Calculated properties

Task: estimate the result of a mean-field microkinetic model on RPBE//rev-vdW-DF2 (worse than guessing on published processes) for thermal ALD of TiSi on Si-terminated TiSi(210) (axes b < c < a) from TiCpCl3, then Si2H6 (doses: 10 Pa for 2 s then 100 Pa for 10 s, with 5 s purges) (remark: this model missed its lab check; the model has no sink for the precursor's carbon, so any that stays limits growth; some by-products' volatility is assumed; no growth of TiSi; that may be false, as this functional puts deposition too far uphill).
Answer: net GPC (Si, 100 °C) 0.00 atoms/nm², net GPC (Ti, 100 °C) 0.00 atoms/nm², net GPC (Si, 400 °C) 0.044 atoms/nm² and net GPC (Ti, 400 °C) 0.022 atoms/nm²

Task: estimate the result of a mean-field microkinetic model on optB88-vdW//rev-vdW-DF2 (worse than guessing on published processes) for thermal atomic layer deposition of TiSi2 from TiF4 followed by Si2H6 on the Si/Ti-terminated (131) surface of C54-TiSi2 (indexed with a < b < c) (doses: 10 Pa for 2 s then 100 Pa for 10 s, with 5 s purges) (remark: this model missed its lab check; some by-products' volatility is assumed; saturation is unsure, as dense layers rebuild the surface; no growth of TiSi2; that may be false, as this functional puts deposition too far uphill; the outcome rests on a by-product's vapour pressure, which is very unsure).
Answer: net GPC (Si, 400 °C) 0.27 atoms/nm² and net GPC (Ti, 400 °C) 0.13 atoms/nm²